Calculated properties

| compound | space group | theory | result |
|---|---|---|---|
| Be$_{2}$CdSe$_{3}$ | Cmc2$_{1}$ | HSE06 | computed minimum direct energy gap 3.40 eV |
| B27 titanium monosilicide | - | r²SCAN | resistivity–MFP product 31.5 10⁻¹⁶ Ω m²; ρλ along the best axis 29.9 10⁻¹⁶ Ω m²; resistivity scaling figure of merit ρ$_{0}$ × λ (worst axis) 32.4 10⁻¹⁶ Ω m²; signed spin polarisation of the current (majority +, minority −) 0.00 % |